DFT results

## Cr3Ru (P4/mmm), (110) surface, 6.0 Å film
r2SCAN meta-GGA results
remark: doubtful
E$_{surf}$: 2.4 J/m²

## IrB$_2$ (iridium diboride) (Pmmn), (100) surface plane, thickness t = 6.3 Å
DFT (PBEsol) results
E$_{surf}$: 2.1 J/m²

## Au$_3$Ag$_2$ intermetallic (I4/mmm), (110) surface plane, thickness t = 4.0 Å
DFT (PBEsol) results
E$_{surf}$: 1.2 J/m²

## Mg$_2$Zn$_3$S$_4$Se (I$\bar{4}$m2), (100) surface plane, thickness t = 5.8 Å
optPBE-vdW results
remark: doubtful: it includes the strain energy of another functional's geometry
E$_{surf}$: 0.6 J/m²

## Y$_2$ScAu intermetallic (Imm2), (100) surface plane, thickness t = 3.6 Å
SCAN+rVV10 results
remark: doubtful: it includes the strain energy of another functional's geometry
E$_{surf}$: 1.4 J/m²

## rubidium platinum sulfide (Rb$_2$Pt$_3$S$_4$) (Fmmm), (110) surface plane, thickness t = 8.3 Å
HISS+SOC results
remark: doubtful: it includes the strain energy of another functional's geometry
E$_{surf}$: 1.1 J/m²

## Y2Sc4Sn3O2 (I4/mmm), (101) surface, 12.8 Å film
DFT (PBEsol) results
E$_{surf}$: 1.2 J/m²

## Pt$_3$Pd$_2$Zn$_4$ intermetallic (P$\bar{3}$m1), (10$\bar{1}$1) surface plane, thickness t = 10.1 Å
HISS results
remark: doubtful: it includes the strain energy of another functional's geometry
E$_{surf}$: 1.6 J/m²

## HfO$_2$ (hafnium oxide) (C2/m), (100) surface plane, thickness t = 10.3 Å
OFR2 results
remark: doubtful: it includes the strain energy of another functional's geometry
E$_{surf}$: 1.2 J/m²

## Co$_3$PtNi$_2$ intermetallic (P3m1), (11$\bar{2}$0) surface plane, thickness t = 6.4 Å
HSE06 hybrid DFT results
remark: doubtful: it includes the strain energy of another functional's geometry
E$_{surf}$: 1.6 J/m²

## cesium ruthenium arsenide (CsRu$_2$As$_2$) (I4/mmm), (101) surface plane, thickness t = 7.7 Å
DFT (PBEsol) results
E$_{surf}$: 1.2 J/m²

## zirconium vanadium selenide (ZrVSe$_4$) (P2$_1$), (001) surface plane, thickness t = 13.1 Å
DFT (PBEsol) results
E$_{surf}$: 0.9 J/m²